Computed values

At the DFT-PBEsol level, tetragonal Gd2Pt5Si2 (P4/mmm) shows a magnetic moment per atom of 1.6 μ_B/atom. According to SCAN, MnPt6In (P4/mmm) has a magnetic moment per atom of 0.6 μ_B/atom. At the optPBE-vdW level, trigonal SrCoPdO6 (P-31m) (-2% uniaxial strain along [0001]) (remark: doubtful: a missing or small moment may come from starting with too little spin, or none) shows a magnetic moment per atom of 0.2 μ_B/atom. At the TASK level, tetragonal Mn3CoNi4 (P4/mmm) (+3% biaxial strain in the (001) plane, other dimensions held) shows a magnetic moment per atom of 2.0 μ_B/atom.